optPBE-vdW run on orthorhombic Ga3Mo3B (Imm2) (remark: doubtful: it includes the strain energy of another functional's geometry) finished: enthalpy of mixing ΔH_mix from the Immm end members Mo3B4 and Mo3Ga4 = 239.6 meV per atom
SevenNet-0 (machine-learned potential) run on orthorhombic Ga2Mo3B2 (Immm) (remark: doubtful: the cell and its end members may not have kept one structure) finished: enthalpy of mixing ΔH_mix from the Immm end members Mo3B4 and Mo3Ga4 = 265.9 meV per atom